Within r2SCAN+rVV10, C9H15N3O (space group P-1) is found to have a CBM effective mass of 3.90 m0.
Within r2SCAN+rVV10 shifted to the HSE06 gap, GdTbCl6 (space group C2) is found to have a long-wavelength refractive index of 1.70, a high-frequency dielectric constant ε_∞ of 2.90, a refractive index at a wavelength of 589 nm of 1.72, an optical birefringence (λ → ∞) of 0.031, a Δn at 589 nm of 0.034 and an Abbe number of 45.
Al2CrS4 (space group P-1) was studied in r2SCAN, where its electric field gradient (EFG) V_zz at aluminum nuclei equals -0.33 ×10²¹ V/m², its Al quadrupolar asymmetry parameter η_Q equals 0.60, its magnitude of C_Q(Al) equals 1.15 MHz, its highest Al NQR frequency equals 0.326 MHz, its electric field gradient (EFG) V_zz at chromium nuclei equals -3.31 ×10²¹ V/m² and its Cr quadrupolar asymmetry parameter η_Q equals 0.20.
RbLa2AuS4 (space group Cmcm) was studied in r2SCAN+rVV10, where its ⟨q_Bader⟩(Rb) equals 0.82 e, its ⟨q_Bader⟩(La) equals 1.90 e, its ⟨q_Bader⟩(Au) equals -0.02 e and its ⟨q_Bader⟩(S) equals -1.15 e.
La6AuGa (space group I4/mmm) was studied in r2SCAN, where its hyperbolic spectral bandwidth Δ(ħω) equals 0.00 eV and its average interband contribution to Im(ε) in the 800–2500 nm range equals 58.
Sr3Y3ScTe8 (space group R-3m) was studied in r2SCAN+rVV10, where its imaginary part of the interband dielectric function at 0.5 eV equals 3.8, its imaginary part of the interband dielectric function at 0.75 eV equals 1.4, its imaginary part of the interband dielectric function at 1 eV equals 0.54, its imaginary part of the interband dielectric function at 1.25 eV equals 0.44, its imaginary part of the interband dielectric function at 1.5 eV equals 0.74 and its imaginary part of the interband dielectric function at 2 eV equals 1.1.
Au(AsF6)F (space group P21/c) was studied in r2SCAN+rVV10, where its dE_g/dP equals -1.9 meV/GPa, its calculated band gap volume deformation potential equals 0.03 eV, its calculated volume deformation potential of the minimum direct band gap equals -0.01 eV, its log-log slope of magnetic moment versus volume equals -0.25 and its bulk modulus B equals 15.0 GPa.
Rb3WH7 (space group Fmm2) was studied in HSE06, where its maximum absolute local magnetic moment on W (atomic-sphere integration) equals 0.58 μ_B.